gas-phase dissociative ionization e⁻ + PH(NEtMe)2 → PH(NEtMe) + NEtMe⁺ (rearranged) + 2 e⁻; B2GP-PLYP-D3(BJ)//ωB97X-D3(BJ) (remark: not checked against measurements); reaction threshold energy from thermochemistry at 0 K 7.97 eV
lone In adatom on stepped Ag(111) at the B step (triangular microfacet); transition-state theory on RPBE with r²SCAN+rVV10's prefactor (remark: the same calculation in r2SCAN+rVV10 missed its lab check on barriers); k_edge per path for hopping along the step foot (T = 25 °C) 3.2e+09 s⁻¹; k_edge per path for hopping along the step foot (T = 100 °C) 1.1e+10 s⁻¹; k_edge per path for hopping along the step foot (T = 250 °C) 4.5e+10 s⁻¹
amorphous oxide with a metal composition of In:Ga:Zn = 2:1:3, Zn atom (bonded to 4 O at 1.85 to 2.09 Å), sample 5, generated by quenching, no defect introduced; HSE06 on r²SCAN geometries (remark: such values missed their lab check; a learned potential made the glass); nuclear quadrupole coupling constant C_Q of ⁶⁷Zn -33.3 MHz
gallium zinc oxide (amorphous, 5 Ga per 1 Zn), Ga atom (neighbours O at 1.80, 1.83, 1.85 and 1.86 Å; nearest metal Ga at 3.12 Å; 4.22 Å from the defect) at an O vacancy holding one H (charge 0; as H on metal; the missing O was bonded to 3 Ga and 1 Zn; nearest metals Ga at 1.6 Å, Ga at 1.9 Å, Ga at 2.0 Å, Zn at 2.6 Å and Ga at 3.5 Å); HSE06 on r²SCAN geometries (remark: not checked against measurements; a learned potential made the glass; this method's Ga and In couplings were 30 to 70% too small in two measured radicals; the isotropic part lacks core polarization; this form is never the stable one in HSE06); ⁶⁹Ga Fermi-contact hyperfine constant 93.0 MHz; smallest-magnitude principal value of the ⁶⁹Ga hyperfine tensor 90.0 MHz; gallium-69 principal hyperfine parameter A of intermediate magnitude 91.0 MHz; largest-magnitude principal value of the ⁶⁹Ga hyperfine tensor 99.0 MHz
moly disilicide (I4/mmm, No. 139), cleavage through a sheet of Fe on Mo sites in the (001) plane, C11b-type structure, Fe coverage 2.44 nm⁻² (1 per 4 in-plane primitive cells), neutral supercell, cut across a 1.33 Å interplanar gap, both faces Si-terminated; r2SCAN (remark: not checked against measurements); change in work of separation per Fe solute atom vs. the undoped crystal, without surface relaxation -0.95 eV; σ_max of the rigid traction–separation curve 33.2 GPa; relative change in cohesive strength (peak traction) vs. the pure crystal -6.0 %
dissociation of adsorbed Ir(CH2CHCH2) into adsorbed Ir(CH2CHCH) and H on Ir(100); RPBE//rev-vdW-DF2 (remark: this method puts whole depositions too far uphill); ΔEr (each adsorbed species calculated separately) -0.25 eV
gas-phase dissociation Pt(NH2)(acac) → Pt(acac) + NH2, acac: acetylacetonato; r²SCAN-D4//ωB97X-D3(BJ) (remark: not checked against measurements); bond dissociation energy at 0 K 3.76 eV
monoclinic cobalt monogermanide; RPBE (remark: not checked against measurements); areal ballistic conductance for transport normal to the (001) plane 0.422 ×10¹⁵ S/m²; areal ballistic conductance for transport normal to the (100) plane 0.335 ×10¹⁵ S/m²; areal ballistic conductance for transport normal to the (010) plane 0.910 ×10¹⁵ S/m²; areal ballistic conductance for transport normal to the (110) plane 0.873 ×10¹⁵ S/m²; areal ballistic conductance for transport normal to the (101) plane 0.404 ×10¹⁵ S/m²; areal ballistic conductance for transport normal to the (011) plane 0.804 ×10¹⁵ S/m²
the reaction Mo(N(CH3)2)4* → Mo(CH3NCH2)(N(CH3)2)3* + H* on Mo(321) precovered with 5.4 Si per nm², 1.67 nm² cell; optB88-vdW//rev-vdW-DF2 (remark: the same calculation in rev-vdW-DF2 missed its lab check on clean surfaces' barriers; the clean surface was searched harder than the layer; it binds differently on the clean surface); ΔEa,app (covered − clean), with gas-phase reference states 2.97 eV
second intermediate in the aqueous cleavage of the Si-C bond of SiF3-CH2NH2 (a cluster model of a low-k film, as made or after a plasma) by water, 3 further explicit waters, in pure water, associative path; at this point: adduct; B3LYP-D4/C-PCM; Si(central)–C(leaving) bond length 1.928 Å
reaction SiI2OC(CH3)(CHC(CH3)(O))* → acac* + SiI2* on Sc/Si-terminated ScSi(010) (axes c < a < b), acac: acetylacetonate; harmonic transition-state theory on rev-vdW-DF2 (remark: this method missed its lab check on barriers; only an estimate, as no saddle converged; a reactant or product has no intact minimum; further bonds break past the saddle); log10 of the forward rate constant in s⁻¹ at 200 °C 9.4; log10 of the forward rate constant in s⁻¹ at 300 °C 10.0; log10 of the forward rate constant in s⁻¹ at 400 °C 10.4
LiF(100), ligand transfer F* + SiI4 → I* + SiFI3, which hands I to a top Li atom (originally bonded to 5 F), 1.18 nm² cell; r²SCAN+rVV10 (remark: the product has a lower form); r(I–Li) for the newly formed bond, product 2.72 Å
4H-carborundum, vanadium dopant on a Si site paired with a P dopant on a Si site, 4H polytype, charge 0, spin 1, on the quasi-cubic site of Si and the quasi-cubic site of Si, about C1 symmetry, nucleus: V with 4 C at 2.01 to 2.06 Å, part of the defect and with the most spin; r²SCAN on HSE06 geometries (remark: transition-metal guests' couplings missed their lab check; the orbital term is left out, and may be large); Fermi contact contribution to the ⁵¹V hyperfine coupling -18.5 MHz; axial anisotropy (A∥ − A_iso)/2 of the ⁵¹V hyperfine tensor 7.21 MHz
α-cristobalite SiO2(101) with 4.9 single silanols per nm², reaction O-Co(C5H5)* + N2H4 → O-Co(NHNH2)* + CpH (co-reactant's ligand exchange; following O-H* + CoCp2 → O-Co(C5H5)* + CpH; the grafted Co is bonded to one O and one OH of the surface), 1.63 nm² cell; rev-vdW-DF2//r²SCAN+rVV10 (remark: r2SCAN+rVV10 missed its lab check on barriers; a lower path may exist; a spin crossing wasn't calculated; its electronic state is in doubt; other bonds change too; the reference surface isn't in its lowest form); overall kinetic barrier for reaction and desorption (largest cumulative climb between any state and a later one) 2.34 eV
cubic SrTiO3 (Pm-3m), Ba on Ti's site; r²SCAN with HSE06 band edges (remark: the host's gap is unsure; the carriers probably lie mostly on the host's atoms); (0/2-) CTL above the VBM 1.48 eV; (0/2-) CTL below the CBM 1.86 eV
product complex of the gas-phase ligand exchange Sn(N(CH3)2)4 + AlCl3 → Sn(N(CH3)2)3Cl + Al(N(CH3)2)Cl2, singlet state; ωB97M-V//ωB97X-D3(BJ) (remark: not checked against measurements); enthalpy change from the free reactants at 298 K -235.6 kJ/mol
substrate-free Hf0.5Zr0.5O2 film with a thickness of 12 cation layers, cut parallel to the (101) plane of the polar Pca21 crystal, P along c, Hf and Zr ordered on alternate planes, 1×2 in-plane supercell, transfer of 1 O²⁻ per 74 Å² from the negative side to the positive side; PBEsol on r²SCAN+rVV10 geometries (remark: not checked against measurements; the bare film is only metastable); ΔE per added surface charge pair vs. the bare slab (ΔE < 0 is favorable) -2.233 eV
SiH3N(CH3)2* → SiH2N(CH3)2* + H* on Ni/Si-terminated NiSi(111) with 1.9 Me-amd per nm², 1.54 nm² cell, Me-amd: N,N'-dimethylacetamidinate; rev-vdW-DF2 (remark: this method missed its lab check on clean surfaces' barriers; the layer rearranges into a higher form than its reference, and a lower one may exist; the search may have missed a lower arrangement of the layer); transition-state level on the energy profile, with the gas-phase reactant as zero -0.64 eV
C (Fd-3m), W on C's site, net spin 1 μB at charge -1 and 0 μB at charge -2, in a metastable form at charge -1; r2SCAN (remark: such values missed their lab check); lattice relaxation energy in charge state -1, starting from the relaxed structure of charge state -2 0.29 eV; HR factor, q = -1, starting at the q = -2 geometry 8.9; energy of the effective phonon mode at charge -1, 1D configuration coordinate for the -1/-2 transition 33 meV; lattice relaxation energy in charge state -2, starting from the relaxed structure of charge state -1 0.35 eV; HR factor, q = -2, starting at the q = -1 geometry 10; energy of the effective phonon mode at charge -2, 1D configuration coordinate for the -1/-2 transition 35 meV
amorphous In-Ga-Zn oxide (In:Ga:Zn = 1:4:1), Ga atom (bonded to 5 O; 3.92 Å from the defect) at interstitial H (charge -1; as a hydroxyl; nearest metals Ga at 2.5 Å, Zn at 2.7 Å, In at 2.7 Å, Ga at 3.0 Å and In at 3.0 Å); r2SCAN (remark: such values missed their lab check; a learned potential made the glass; it may ionize in a larger cell; metals trap two of the electrons, and in HSE06 such forms are almost never as stable as charge +1; includes a lasting rearrangement of the glass); C_Q(⁷¹Ga) -18.8 MHz; η (EFG) 0.22
molybdenite (moly disulfide) (P6_3/mmc, No. 194), H_i defect, total magnetic moment 1 μB for q = 0 and 0 μB for q = -1; HISS (remark: one charge would lose its carrier to a band; such values missed their lab check); emission linewidth at 0 K for hole capture by the -1 charge state 0.10 eV
polar orthorhombic (Pca21) Hf0.5Zr0.5O2 with La on 12.5% of the cation sites, Ti on 6.25% of the cation sites and compensating vacancies on 3.12% of the O sites, stress-free, one quasi-random Hf13Zr13La4Ti2O62 cell, single domain, axis 1 the long one and 3 along the polarization as counted from fluorite; r²SCAN+rVV10 (remark: not checked against measurements); piezoelectric stress coefficient e31 0.54 C/m2; piezoelectric stress coefficient e32 -0.40 C/m2; piezoelectric stress coefficient e15 0.22 C/m2; piezoelectric stress coefficient e24 0.83 C/m2
bare amorphous Al2O3, surface Al atom (bonded to 5 O; 2.5 Å below the adsorbate-free surface's top heavy atom) beside reacted InMe3 (split into C2H6In (on O) and CH3 (on Al)), coverage 0.90 per nm²; r²SCAN ΔSCF on r²SCAN+rVV10 geometries (remark: its lab check passed, but had no case like this; one small patch, and a learned potential made the glass; its calibration, in a metal, may not carry over; other products may be lower); BE(Al 2p3/2) relative to E_vac of the surface prior to adsorption (single-line experimental calibration) 80.54 eV
acid ionization of [Co(C2H8N2)(H2O)4]³⁺ in water to H⁺ and the conjugate base [Co(C2H8N2)(OH)(H2O)3]²⁺, ligand, in any protonation state: ethylenediamine; ωB97M-V/C-PCM//B3LYP-D4 with no outer waters and a literature proton hydration energy (remark: the same calculation in ωB97M-V/SMD missed its lab check); dissociation constant (pKa, 25 °C) -9.8
indium gallium oxide (amorphous, 1 In per 5 Ga), In atom (with a share of the trapped electrons; neighbours O at 2.10, 2.12, 2.15 and 2.24 Å; nearest metal Ga at 2.62 Å; 5.06 Å from the defect) at interstitial H (charge -1; as a hydroxyl; nearest metals In at 2.5 Å, Ga at 2.6 Å, Ga at 2.6 Å, In at 3.0 Å and Ga at 3.2 Å); LAK on r²SCAN geometries (remark: such values missed their lab check, which had only other elements; a learned potential made the glass; metals trap two of the electrons, and in HSE06 such forms are almost never as stable as charge +1); C_Q(¹¹⁵In) -290 MHz; η (EFG) 0.81
Co substituting for Ru at the coincidence interface of RuAl(110) with N-terminated TiN(111), one solute atom per 1.64 nm², matched at 13:21 surface cells, rotated by 11.3°, TiN strained by 1.7% and -1.2%; r2SCAN (remark: this method missed its lab check; an idealized interface, with no sites tried inside the TiN; may not be fully relaxed; the host has moments that may be an artifact); Rice-Wang ΔW_sep per solute, solute retained on the cleaved TiN surface (< 0 embrittling) 0.24 eV; change in interfacial work of separation ΔW_sep per area, solute on the TiN side after fracture 0.02 J/m2
baddeleyite-type hafnium(IV) oxide, Li_i-Ca_Hf, charge 0, spin 1/2, about C1 symmetry, nucleus: O with 2 Hf at 2.07 to 2.12 Å, 1 O at 2.29 Å and 1 Ca at 2.36 Å, with the most spin; PBEsol on HSE06 geometries (remark: this charge is never the stable one); ¹⁷O Fermi contact term -36.6 MHz; anisotropic part b of the ¹⁷O hyperfine interaction (A∥ = a_iso + 2b) -68.2 MHz; ¹⁷O CQ -7.24 MHz; local spin population from Voronoi analysis 0.450 electrons
diamond cubic elemental silicon, Sb_Si-Pt_Si, total magnetic moment 0 μB for q = +1 and 1 μB for q = 0; HSE06 (remark: such values missed their lab check); emission bandwidth at 0 K for electron capture by a center of charge +1 0.11 eV; emission linewidth at 0 K for hole capture by the 0 charge state 0.11 eV
baddeleyite (zirconium(IV) oxide), N_O-N_O, charge +1, spin 1/2, on the O site with 3 Zr at a mean 2.09 Å and the O site with 3 Zr at a mean 2.09 Å, about C1 symmetry, nucleus: O with 4 Zr at 2.16 to 2.28 Å, 5.09 Å from the atom with the most spin; HSE06; Np↑ − Np↓ in the atom's PAW sphere 0.005 electrons
clean InP(110), reaction H2S(g) → SH* + H* (dissociative adsorption; SH goes to the In atom and H to the P atom) at two top atoms that face each other across a trough (bare In and bare P), 1.47 nm² cell; transition-state theory on RPBE//r²SCAN+rVV10 (remark: r2SCAN+rVV10 missed its lab check on barriers); log10 of the rate constant (s⁻¹) for reaction from the adsorbed state at 400 °C 11.7; log10 of the rate constant (s⁻¹) for reaction from the adsorbed state at 550 °C 11.9; log10 of the rate constant (s⁻¹) for reaction from the adsorbed state at 700 °C 12.0
a bilayer of α-In2Se3-type In2S3 (fourfold side up) on α-In2Se3-type In2S3 (fourfold side down) in AbBcA BaCcB stacking, under a vertical pressure of 1 GPa, sites lettered from the bottom, anions in capitals; optB86b-vdW (remark: not checked against measurements; a layer's own planes slip at some shifts, so it may keep its form only by symmetry); perpendicular distance between facing atomic planes of neighbouring layers 2.744 Å; electrostatic potential difference (vacuum above minus vacuum below) 13.9 mV; interlayer shear mode frequency in the rigid-layer approximation 18.8 cm-1; rigid-layer compressional mode frequency 31.9 cm-1; difference in mean electrostatic potential at the atomic sites (upper layer minus lower) 13.6 mV
zinc-blende gallium(III) antimonide, Ca_Ga defect; DD-RSH-CAM + a hydrogenic model with r²SCAN's band mass (remark: an unsure finite-size correction; spin-orbit coupling matters here, and is left out; this method missed its lab check); (0/-) CTL above the VBM 0.02 eV; (0/-) CTL below the CBM 1.00 eV